First-principles data

Q: What does r²SCAN+SOC give for a Hf-on-Ti substitution (Hf_Ti) in Ti3AuC [Pm-3m] (1 in 21) (remark: doubtful: it includes the strain energy of another functional's geometry)?
A: The energy of substitution is 0.20 eV.

Q: What does LDA give for CaAgZnSi2 [I-4m2]?
A: The density of states within about 0.4 eV of the Fermi energy is 0.202 states/eV per atom.

Q: What does SCAN+rVV10 give for Sn substituting for Al in YScPt4Al2 [P-6m2] (1 in 8) (remark: doubtful: it includes the strain energy of another functional's geometry)?
A: The energy of substitution is 1.24 eV.

Q: What does r2SCAN give for a neutral vacancy on the Br sublattice (V_Br) in Cs2ScCoBr6 [P-3m1] (30-atom cell, from the pure elements)?
A: The formation enthalpy is 3.68 eV.

Q: What does PET-MAD-S 1.6 (machine-learned potential) give for Cu2SiTe4 [I-42m]?
A: The Hill-averaged shear modulus G_H is 9.98 GPa, the Young's modulus E in the Hill approximation is 27.38 GPa, the C11 is 40.56 GPa, the C12 is 28.48 GPa, the C13 is 33.54 GPa and the C33 is 55.23 GPa.

Task: estimate the PBEsol result for Li substituting for Mg in MgPt5As [P4/mmm] (1 in 4).
Answer: energy of substitution 1.19 eV

Q: What does LDA give for LiBa2CuP2 [P-6m2] (remark: doubtful: the gap is so narrow that the bands may be inverted)?
A: The electron effective mass is 0.49 m_0.

Q: What does r2SCAN give for a Cd-on-Mg substitution (Cd_Mg) in MgAg2Zn [Fm-3m] (1 in 8)?
A: The density of states within about 0.4 eV of the Fermi energy is 0.264 states/eV per atom.

Task: estimate the r²SCAN+rVV10 result for FePtNi2 [I-4m2].
Answer: cell volume per atom 12.1 A^3/atom

Task: estimate the SevenNet-0 (machine-learned potential) result for a neutral vacancy on the Ta sublattice (V_Ta) (site 1 of 2) in Ta2W2SSe7 [P3m1] (48-atom cell, from the pure elements) (remark: doubtful: it includes the strain energy of another functional's geometry).
Answer: formation enthalpy 2.50 eV

Q: What does HSE06 give for an Y-on-Mo substitution (Y_Mo) (6-fold site) in Mo3B2 [P4/mbm] (1 in 18)?
A: The density of states within about 0.4 eV of the Fermi energy is 0.369 states/eV per atom.

Task: estimate the r²SCAN+SOC result for Se substituting for S (site 3 of 4) in MgMo3S4 [P-1] (1 in 16) (remark: doubtful: it includes the strain energy of another functional's geometry).
Answer: energy of substitution 0.40 eV

Task: estimate the r2SCAN result for the (10-10) face of NbIrIn [P-62m] (13.3 Å film).
Answer: density of states within about 0.2 eV of the Fermi energy 0.520 states/eV per atom

Q: What does HSE06 give for the (11-20) face of Zr2Ni3CuGa2 [P3m1] (4.1 Å film) (remark: doubtful: it includes the strain energy of another functional's geometry)?
A: The specific surface energy is 1.90 J/m².

Task: estimate the PBEsol result for Pb2Sn4Zn2SeS7 [P1].
Answer: E_form -0.51 eV atom⁻¹

Task: estimate the PBEsol result for the (010) surface of OsTe2 [Pnnm] (9.6 Å film).
Answer: workfunction 4.75 eV

Q: What does r2SCAN give for the (010) face of Au6Ag2In [C2/m] (6.3 Å film)?
A: The mean nearest-neighbour (NN) spacing is 2.861 Å, the z_max − z_min of the slab's atomic positions is 4.686 Å and the separation of the closest pair of atoms is 2.832 Å.

Task: estimate the r2SCAN result for neutral H at an interstitial site (H_i) in Ca5CoO6 [C2/m] (36-atom cell).
Answer: total spin moment m_s of the cell 8 μ_B and highest spin moment of any atom 2.662 μ_B

Task: estimate the HSE06 result for Fr3Y2LuS6 [C2/m].
Answer: Hill-averaged shear modulus G_H 26.96 GPa, Young's modulus E in the Hill approximation 67.18 GPa, mixing enthalpy with respect to R-3m FrLuS2 and R-3m FrYS2 0.551 meV/atom, ν_VRH 0.246, longitudinal sound speed in the polycrystalline material 3.746 km s⁻¹ and transverse acoustic velocity v_T in polycrystalline form 2.174 km s⁻¹

Task: estimate the r2SCAN result for S substituting for Te in PdTe2 [Pa-3] (1 in 16) (remark: doubtful).
Answer: energy of substitution 0.46 eV

Task: estimate the SOGGA result for the (001) face of NiBi2O6 [P4_2/mnm] (4.9 Å film).
Answer: density of states within about 0.2 eV of the Fermi energy 0.880 states/eV per atom, spin polarization near E_F -89.21 % and highest spin moment of any atom 0.362 μ_B

Q: What does LDA give for the (100) surface of Sc5SbSe4 [Immm] (11.0 Å film)?
A: The density of states within about 0.2 eV of the Fermi energy is 0.651 states/eV per atom.

Q: What does MACE-MPA-0 (machine-learned potential) give for the (010) face of Pb4S3Se [P2_1/m] (8.4 Å film)?
A: The specific surface energy is 0.21 J/m².

Task: estimate the PBEsol result for a (0001) film of Pt3Zn2 (about 11 Å thick ({111} on the underlying cubic axes), with Ir for the outermost Pt).
Answer: mean nearest-neighbour (NN) spacing 2.577 Å, vertical distance between the top and bottom atoms 8.168 Å and nearest-neighbor distance between a substituted site and the rest of the film 2.557 Å

Task: estimate the HSE06 result for RbNaHg2Br6 [R-3].
Answer: calculated direct gap E_g,dir 3.316 eV

Q: What does LDA give for Ru3Co2Ni [P3m1]?
A: The density of states within about 0.2 eV of the Fermi energy is 1.000 states/eV per atom, the spin polarization near E_F is -29.96 % and the highest spin moment of any atom is 1.601 μ_B.

Q: What does r2SCAN give for a H-on-O substitution (H_O) in Ni2InO4 [I4_1/amd] (1 in 16)?
A: The density of states within about 0.4 eV of the Fermi energy is 0.302 states/eV per atom, the spin polarization near E_F is 97.81 %, the total spin moment m_s of the cell is 13 μ_B and the highest spin moment of any atom is 1.468 μ_B.

Q: What does MACE-MPA-0 (machine-learned potential) give for the (100) face of LaZn5Ga2 [Immm] (10.1 Å film)?
A: The specific surface energy is 0.94 J/m².

Q: What does PBEsol+DMFT give for Ni8Au [I4/mmm]?
A: The maximum PM-phase persistent d-shell moment is 0.352 μ_B and the maximum short-time (τ = 0) d-shell moment is 1.038 μ_B.

Task: estimate the rVV10 result for a Pd-on-Cu substitution (Pd_Cu) in CuSiO3 [Pmma] (1 in 6) (remark: not the ground state).
Answer: total spin moment m_s of the cell 5 μ_B and highest spin moment of any atom 0.666 μ_B

Q: What does PET-MAD-S 1.6 (machine-learned potential) give for a neutral vacancy on the Pd sublattice (V_Pd) in LaRhPdSi2 [I-4m2] (25-atom cell, from the pure elements)?
A: The formation enthalpy is 2.00 eV.

Q: What does WC give for LaIrZn [P-62m] (remark: doubtful: it includes the strain energy of another functional's geometry)?
A: The E_form is -0.57 eV atom⁻¹.